Simulation summary

ZrTi3Se12 in Cm
functional: HSE06+D3
a: 10.61 Å
lattice constant b: 7.179 Å
c-axis lattice parameter: 10.22 Å
mass per unit volume: 5.507 g/cc
mean NN distance: 2.455 Å
lattice parameter β (conventional cell): 113.6 deg

monoclinic Li2Ca5 in C2/c
functional: MACE-MPA-0 (machine-learned potential)
remark: doubtful; without LO-TO splitting
ω_max(Γ): 239 cm⁻¹

K2AlH5 in P4/mmm
functional: LDA
atomic volume: 14.2 A^3/atom

tetragonal AlPt3Mn2 in P4mm
functional: mBEEF
D(E) averaged from about 0.2 eV below to about 0.2 eV above EF: 0.557 states/eV per atom
spin polarisation of the electronic states near the Fermi level: 14.15 %
largest atomic spin magnetic moment: 3.923 μ_B

BaSrNb4O12 in P2/m, +1.2% biaxial strain in the (100) plane
functional: PBEsol
atomic volume: 13.6 A^3/atom

hexagonal GaMo2C in P-6m2, under +2.25% shear between [1-100] and [11-20]
functional: AM05
computed band-gap energy: 0.00 eV
experiment: unstrained GaMo2C (MAX phase, P63/mmc): band gap = 0 eV (a metal, no gap)

tetragonal Zn2Rh4Sc2B in I4/mmm
functional: r2SCAN+SOC
D(E) averaged from about 0.2 eV below to about 0.2 eV above EF: 0.403 states/eV per atom

tetragonal Co5Zr4Mg in P4/mmm
functional: SevenNet-0 (machine-learned potential)
elastic tensor component C44: 26.45 GPa
Poisson's ratio (Hill): 0.416
longitudinal wave speed cL in a polycrystal: 4.858 km/s
speed of sound (shear waves, polycrystal): 1.845 km/s
Debye temperature from elastic constants: 245.8 K